Computed values

formula & symmetry & method & bulk modulus [GPa] \\
\hline
InGaAl2SiO8 & Cm & SevenNet-0 (machine-learned potential) & 155 \\